Simulation summary

Formula & System & Theory & Remark & Bader charge of the attacked Sn [e] & Bader charge of the leaving O [e] \\
\hline
amorphous phase of SnO₂ & reaction Sn-O + HF → Sn-F + H-O of one molecule with one Sn-O bond, prior to adsorption, one representative bond of length 2.05 Å between the Sn to be attacked (bound to 6 O) and the leaving O (bound to 3 Sn, at 102° and 130° to the bond) & r2SCAN+rVV10 & a learned potential made the glass & 2.55 & -1.29 \\